TaNb5N6 (P-62m) / r²SCAN / density of states N(E) averaged over approximately EF ± 0.4 eV 0.088 states/eV per atom
BeGeAs2 (R3m) / r2SCAN+D3(BJ) / density of states N(E) averaged over approximately EF ± 0.4 eV 0.048 states/eV per atom
MnP-type platinum silicide, neutral C_i center, 32-atom cell / optB88-vdW / density of states N(E) averaged over approximately EF ± 0.4 eV 0.265 states/eV per atom
Li2AgAl (F-43m) / GGA-PBE / density of states N(E) averaged over approximately EF ± 0.4 eV 0.328 states/eV per atom
1T-platinum ditelluride / r²SCAN / density of states N(E) averaged over approximately EF ± 0.4 eV 0.332 states/eV per atom
Sn2Te2SSe (Cm) / PW91 / density of states N(E) averaged over approximately EF ± 0.4 eV 0.374 states/eV per atom
Ta3S4 (C2/m) / GGA-PBE / density of states N(E) averaged over approximately EF ± 0.4 eV 0.434 states/eV per atom
ZrTiN2 (P3m1), W_Zr center, 1 in 9 / GGA-PBEsol / density of states N(E) averaged over approximately EF ± 0.4 eV 0.332 states/eV per atom
cuprostibite (dicopper antimonide), Ga_Sb center, 1 in 8 / AM05 / density of states N(E) averaged over approximately EF ± 0.4 eV 0.318 states/eV per atom
Pt3Zn3Ge2 (Pm) / LDA / density of states N(E) averaged over approximately EF ± 0.4 eV 0.328 states/eV per atom
C15 YIr2 (Fd-3m), Zr substituting for Y, 25% Zr / rev-vdW-DF2 (remark: doubtful: the average over energy may be far from the value at the Fermi level itself, and can even change the other way) / density of states N(E) averaged over approximately EF ± 0.4 eV 0.759 states/eV per atom
HfZrCN (P3m1) / vdW-DF-cx / density of states N(E) averaged over approximately EF ± 0.4 eV 0.318 states/eV per atom